With PBE, we obtain for Ni3Ru3Sc2C2 (P-4m2, #115) a cell volume per atom of 12.6 A^3/atom. Calculations on KGeBiBr2 (P-6m2, #187) (1.5 GPa) with PBE yield a cell volume per atom of 37.0 A^3/atom.